DFT results

[r²SCAN molecular dynamics] initially clean Mo(100) surface with F at a coverage of 7.6 × 10¹⁴ cm⁻², recoil ejection of MoF from the surface, single trajectory, E_recoil = 7.767 eV, whole-group kick of MoF (shared ligands counted) outward along the surface normal, 8 Mo-Mo + 1 F-Mo anchoring bonds, Mo depth 1.60 Å below the highest atom, 0.79 nm² cell at 0 K: backward pull on the MoF unit 15.51 fs into the trajectory = 4.41 eV/Å, backward pull on the MoF unit 32.62 fs into the trajectory = 2.76 eV/Å, backward pull on the MoF unit 51.42 fs into the trajectory = 2.17 eV/Å, backward pull on the MoF unit 73.06 fs into the trajectory = 1.70 eV/Å, backward pull on the MoF unit 102.48 fs into the trajectory = 1.29 eV/Å, backward pull on the MoF unit 134.8 fs into the trajectory = 0.93 eV/Å